compound, space group, case, method, result
V₂SiO₄, "Fd-3m, #227", temperature: 300, Boltzmann equation in r2SCAN+U, average phonon linewidth-to-frequency ratio at 300 K from the Boltzmann transport equation with r2SCAN+U 0.70 %; wave-like tunneling fraction of the lattice thermal conductivity at 300 K from the Boltzmann transport equation with r2SCAN+U 1.66 %
ZnNi₃O₄, "Pm-3m, #221", "temperature: 300, grain: 20", Boltzmann equation in r2SCAN+U, average phonon linewidth-to-frequency ratio at 300 K from the Boltzmann transport equation with r2SCAN+U 2.03 %; wave-like tunneling fraction of the lattice thermal conductivity at 300 K from the Boltzmann transport equation with r2SCAN+U 1.57 %
FeAl₂O₄, "I4₁/amd, #141", temperature: 300, Boltzmann equation in r2SCAN+U, average phonon linewidth-to-frequency ratio at 300 K from the Boltzmann transport equation with r2SCAN+U 1.31 %; wave-like tunneling fraction of the lattice thermal conductivity at 300 K from the Boltzmann transport equation with r2SCAN+U 4.22 %
VSiO₃, "R-3, #148", temperature: 300, Boltzmann equation in r2SCAN+U, average phonon linewidth-to-frequency ratio at 300 K from the Boltzmann transport equation with r2SCAN+U 0.74 %; wave-like tunneling fraction of the lattice thermal conductivity at 300 K from the Boltzmann transport equation with r2SCAN+U 1.10 %
CdMnFe₄O₈, "F-43m, #216", "temperature: 300, grain: 50", Boltzmann equation in r2SCAN+U, average phonon linewidth-to-frequency ratio at 300 K from the Boltzmann transport equation with r2SCAN+U 2.25 %; wave-like tunneling fraction of the lattice thermal conductivity at 300 K from the Boltzmann transport equation with r2SCAN+U 5.22 %
Cu₁₃Mg₆Co₃RhSb₃O₂₆, "C2, #5", -, Boltzmann equation in r2SCAN+U, "average phonon linewidth-to-frequency ratio at 300 K from the Boltzmann transport equation with r2SCAN+U 0.99 %; average lattice thermal conductivity at 300 K from the Boltzmann transport equation with r2SCAN+U 18.51 W/(m·K); κ_l,avg at T = 300 K and grain size d = 50 nm from r²SCAN+U 6.8 W/(m·K)"
NiCr₂O₇, "P6₃/m, #176", temperature: 300, Boltzmann equation in r2SCAN+U, average phonon linewidth-to-frequency ratio at 300 K from the Boltzmann transport equation with r2SCAN+U 4.18 %; wave-like tunneling fraction of the lattice thermal conductivity at 300 K from the Boltzmann transport equation with r2SCAN+U 14.06 %
Ag₂NiGeO₄, "P2/m, #10", temperature: 300, Boltzmann equation in r2SCAN+U, average phonon linewidth-to-frequency ratio at 300 K from the Boltzmann transport equation with r2SCAN+U 1.19 %; wave-like tunneling fraction of the lattice thermal conductivity at 300 K from the Boltzmann transport equation with r2SCAN+U 0.96 %
β-CrPO₄, -, "temperature: 300, grain: 20", Boltzmann equation in r2SCAN+U, average phonon linewidth-to-frequency ratio at 300 K from the Boltzmann transport equation with r2SCAN+U 0.66 %; wave-like tunneling fraction of the lattice thermal conductivity at 300 K from the Boltzmann transport equation with r2SCAN+U 0.70 %
Cu₄O₃, "I4₁/amd, #141", temperature: 300, Boltzmann equation in r2SCAN+U, average phonon linewidth-to-frequency ratio at 300 K from the Boltzmann transport equation with r2SCAN+U 1.03 %; wave-like tunneling fraction of the lattice thermal conductivity at 300 K from the Boltzmann transport equation with r2SCAN+U 2.77 %
Cs₄KBaNi₆O₁₂, "P-1, #2", temperature: 300, Boltzmann equation in r2SCAN+U, average phonon linewidth-to-frequency ratio at 300 K from the Boltzmann transport equation with r2SCAN+U 2.05 %; wave-like tunneling fraction of the lattice thermal conductivity at 300 K from the Boltzmann transport equation with r2SCAN+U 30.62 %
ordered W₀.₅Mo₀.₅O₂, "Cmmm, #65", temperature: 300, Boltzmann equation in r2SCAN+U, average phonon linewidth-to-frequency ratio at 300 K from the Boltzmann transport equation with r2SCAN+U 0.85 %; wave-like tunneling fraction of the lattice thermal conductivity at 300 K from the Boltzmann transport equation with r2SCAN+U 0.53 %
CuPtO₂, "Pmna, #53", temperature: 300, Boltzmann equation in r2SCAN+U, average phonon linewidth-to-frequency ratio at 300 K from the Boltzmann transport equation with r2SCAN+U 0.57 %; wave-like tunneling fraction of the lattice thermal conductivity at 300 K from the Boltzmann transport equation with r2SCAN+U 0.20 %
2H-CuScO₂, -, temperature: 300, Boltzmann equation in r2SCAN+U, average phonon linewidth-to-frequency ratio at 300 K from the Boltzmann transport equation with r2SCAN+U 1.33 %; wave-like tunneling fraction of the lattice thermal conductivity at 300 K from the Boltzmann transport equation with r2SCAN+U 0.84 %
CuCrO₂, "P6₃/mmc, #194", temperature: 300, Boltzmann equation in r2SCAN+U, average phonon linewidth-to-frequency ratio at 300 K from the Boltzmann transport equation with r2SCAN+U 0.80 %; wave-like tunneling fraction of the lattice thermal conductivity at 300 K from the Boltzmann transport equation with r2SCAN+U 0.33 %
MnV3Cl8, P-3m1, temperature: 300, Boltzmann equation in r2SCAN+U+rVV10, average phonon linewidth-to-frequency ratio at 300 K from the Boltzmann transport equation with r2SCAN+U 1.20 %; wave-like tunneling fraction of the lattice thermal conductivity at 300 K from the Boltzmann transport equation with r2SCAN+U 3.00 %
CsNiO₂, "P-1, #2", temperature: 300, Boltzmann equation in r2SCAN+U, average phonon linewidth-to-frequency ratio at 300 K from the Boltzmann transport equation with r2SCAN+U 2.30 %; wave-like tunneling fraction of the lattice thermal conductivity at 300 K from the Boltzmann transport equation with r2SCAN+U 22.17 %
γ-Ni₂SiO₄, -, temperature: 300, Boltzmann equation in r2SCAN+U, average phonon linewidth-to-frequency ratio at 300 K from the Boltzmann transport equation with r2SCAN+U 0.98 %; wave-like tunneling fraction of the lattice thermal conductivity at 300 K from the Boltzmann transport equation with r2SCAN+U 1.62 %
CrMoSiO₆, "P4₂nm, #102", temperature: 300, Boltzmann equation in r2SCAN+U, average phonon linewidth-to-frequency ratio at 300 K from the Boltzmann transport equation with r2SCAN+U 0.72 %; wave-like tunneling fraction of the lattice thermal conductivity at 300 K from the Boltzmann transport equation with r2SCAN+U 1.21 %
Co₃Mn₇O₁₁, "P2₁, #4", temperature: 300, Boltzmann equation in r2SCAN+U, average phonon linewidth-to-frequency ratio at 300 K from the Boltzmann transport equation with r2SCAN+U 2.58 %; wave-like tunneling fraction of the lattice thermal conductivity at 300 K from the Boltzmann transport equation with r2SCAN+U 18.37 %
NiCoO2, P4/mmm, "temperature: 300, grain: 20", Boltzmann equation in r2SCAN+U, average phonon linewidth-to-frequency ratio at 300 K from the Boltzmann transport equation with r2SCAN+U 1.84 %; wave-like tunneling fraction of the lattice thermal conductivity at 300 K from the Boltzmann transport equation with r2SCAN+U 1.00 %
MgCo₂MnO₆, "R3, #146", temperature: 300, Boltzmann equation in r2SCAN+U, average phonon linewidth-to-frequency ratio at 300 K from the Boltzmann transport equation with r2SCAN+U 0.55 %; wave-like tunneling fraction of the lattice thermal conductivity at 300 K from the Boltzmann transport equation with r2SCAN+U 0.45 %
Mn₂TiO₆, "P4₂/mnm, #136", temperature: 300, Boltzmann equation in r2SCAN+U, average phonon linewidth-to-frequency ratio at 300 K from the Boltzmann transport equation with r2SCAN+U 1.16 %; wave-like tunneling fraction of the lattice thermal conductivity at 300 K from the Boltzmann transport equation with r2SCAN+U 2.64 %
Zn₄MnO₅, "I-4, #82", temperature: 300, Boltzmann equation in r2SCAN+U, average phonon linewidth-to-frequency ratio at 300 K from the Boltzmann transport equation with r2SCAN+U 0.78 %; wave-like tunneling fraction of the lattice thermal conductivity at 300 K from the Boltzmann transport equation with r2SCAN+U 1.23 %
VBO₄, "I-4, #82", temperature: 300, Boltzmann equation in r2SCAN+U, average phonon linewidth-to-frequency ratio at 300 K from the Boltzmann transport equation with r2SCAN+U 8.90 %
Ba₂VWO₆, "Fm-3m, #225", temperature: 300, Boltzmann equation in r2SCAN+U, average phonon linewidth-to-frequency ratio at 300 K from the Boltzmann transport equation with r2SCAN+U 1.30 %; wave-like tunneling fraction of the lattice thermal conductivity at 300 K from the Boltzmann transport equation with r2SCAN+U 2.00 %
K₂NiO₂, "I4/mmm, #139", temperature: 300, Boltzmann equation in r2SCAN+U, average phonon linewidth-to-frequency ratio at 300 K from the Boltzmann transport equation with r2SCAN+U 3.88 %; wave-like tunneling fraction of the lattice thermal conductivity at 300 K from the Boltzmann transport equation with r2SCAN+U 5.17 %
ZrW₃O₈, "Pm-3m, #221", temperature: 300, Boltzmann equation in r2SCAN+U, average phonon linewidth-to-frequency ratio at 300 K from the Boltzmann transport equation with r2SCAN+U 1.49 %; wave-like tunneling fraction of the lattice thermal conductivity at 300 K from the Boltzmann transport equation with r2SCAN+U 3.86 %
CuCmO2, R-3m, "temperature: 300, grain: 50", Boltzmann equation in r2SCAN+U, average phonon linewidth-to-frequency ratio at 300 K from the Boltzmann transport equation with r2SCAN+U 4.16 %; wave-like tunneling fraction of the lattice thermal conductivity at 300 K from the Boltzmann transport equation with r2SCAN+U 2.96 %
NiCr₂GeO₆, "R3, #146", temperature: 300, Boltzmann equation in r2SCAN+U, average phonon linewidth-to-frequency ratio at 300 K from the Boltzmann transport equation with r2SCAN+U 0.86 %; wave-like tunneling fraction of the lattice thermal conductivity at 300 K from the Boltzmann transport equation with r2SCAN+U 1.01 %
Mg₄NiO₅, "R-3m, #166", temperature: 300, Boltzmann equation in r2SCAN+U, average phonon linewidth-to-frequency ratio at 300 K from the Boltzmann transport equation with r2SCAN+U 0.86 %
NiSi(BO₃)₂, "R-3, #148", temperature: 300, Boltzmann equation in r2SCAN+U, average phonon linewidth-to-frequency ratio at 300 K from the Boltzmann transport equation with r2SCAN+U 0.75 %; wave-like tunneling fraction of the lattice thermal conductivity at 300 K from the Boltzmann transport equation with r2SCAN+U 1.28 %